First-principles data

Formula & System & Theory & Remark & Result \\
\hline
CH2CH(a) → CH2C(a) + H(a) on the Ir(100) facet & - & RPBE//rev-vdW-DF2 & - & forward barrier Ea,fwd, referenced to the adsorbed reactant 0.75 eV \\
elementary step (CH3)3CNH2* → CH3C(CH2)(CH3)NH2* + H* on Cl-covered Ru(0001) with 5.9 preadsorbed Cl atoms per nm² & 1.02 nm² cell & r2SCAN+rVV10//rev-vdW-DF2 & the same calculation in rev-vdW-DF2 missed its lab check on clean surfaces' barriers & forward barrier Ea,fwd, referenced to the adsorbed reactant 0.93 eV; change in transition-state energy from the clean surface, with both energies relative to the gas 0.52 eV \\
the reaction CH3* → CH2* + H* on Ru/Si-terminated CsCl-type RuSi(110) precovered with 8.2 CH3 per nm² & 0.97 nm² cell & optB88-vdW//rev-vdW-DF2 & the same calculation in rev-vdW-DF2 missed its lab check on clean surfaces' barriers; the surface itself rearranges; the layer rearranges into a higher form than its reference, and a lower one may exist & forward barrier Ea,fwd, referenced to the adsorbed reactant 0.41 eV; activation energy of the reverse reaction from the separately adsorbed products 0.48 eV; change in transition-state energy from the clean surface, with both energies relative to the gas 0.45 eV \\
the reaction cyclo[C(CHC)CCHCHCH]* → cyclo[C(CH)CCHCHCH]* + C* on Al-terminated Ni2Al3(10-11) & - & rev-vdW-DF2 & this method missed its lab check & forward barrier Ea,fwd, referenced to the adsorbed reactant 1.16 eV \\
reaction Rh(acac)(cod)* → Rh(cyclo[CCH2CH2CHCHCH2CH2CH])(acac)* + H* on Rh(100) & acac: acetylacetonate, cod: 1,5-cyclooctadiene & r2SCAN+rVV10//rev-vdW-DF2 & the same calculation in rev-vdW-DF2 missed its lab check & forward barrier Ea,fwd, referenced to the adsorbed reactant 0.08 eV; saddle-point energy with respect to the gaseous reactant -3.92 eV \\
dissociation of adsorbed N2 into 2 N adatoms on Mo(321) with NH preadsorbed at 12.6 nm⁻² & 1.11 nm² cell & rev-vdW-DF2 & this method missed its lab check on clean surfaces' barriers; the barrier may be too high, as the path starts above the reactants' lowest state; the layer rearranges into a higher form than its reference, and a lower one may exist & forward barrier Ea,fwd, referenced to the adsorbed reactant 0.89 eV; activation energy of the reverse reaction from the separately adsorbed products 2.81 eV; change in transition-state energy from the clean surface, with both energies relative to the gas 1.89 eV \\
the reaction CO2* → CO* + O* on Al/Cu-terminated θ-CuAl2(101) & - & optB88-vdW//rev-vdW-DF2 & the same calculation in rev-vdW-DF2 missed its lab check; the surface itself rearranges & forward barrier Ea,fwd, referenced to the adsorbed reactant 0.64 eV; saddle-point energy with respect to the gaseous reactant -0.19 eV \\
CH3CH(CH3)NCH(ads) → CH3C(CH3)NCH(ads) + H(ads) on NiSi(010) (Ni/Si termination, b < a < c) & - & r2SCAN+rVV10//rev-vdW-DF2 & the same calculation in rev-vdW-DF2 missed its lab check & forward barrier Ea,fwd, referenced to the adsorbed reactant 0.46 eV \\